| Crystal | Symmetry | System | Theory | Lattice parameter a [Å] | Unit-cell edge length b [Å] | c-axis lattice parameter [Å] | ρ [g/cm³] | Mean nearest-neighbor separation [Å] | Distance from oxygen to the closest atom in its first coordination shell [Å] | lab value |
|---|---|---|---|---|---|---|---|---|---|---|
| SnSrO3 | Imma | +2.4% uniaxial deformation along [100] | PBE | 5.931 | 8.122 | 5.804 | 6.042 | 2.176 | 2.083 | unstrained SnSrO3 (orthorhombic, Pnma): density = 6.56 g/cm³ (powder, X-ray density) |